Calculated properties

r2SCAN+rVV10 run on hydroxylated monoclinic HfO2 (-111) facet with 2.3 terminal OH and 2.3 μ-OH groups per nm², C atom (bonded to O and 3 C) of intact adsorbed tBuOH, adsorption density 0.76 nm⁻² finished: bond length d(C-O) = 1.46 Å, min. C-C bond distance = 1.51 Å, largest bond length d(C–C) = 1.53 Å, vertical offset Δz from the highest non-H atom of the pre-adsorption surface = 1.7 Å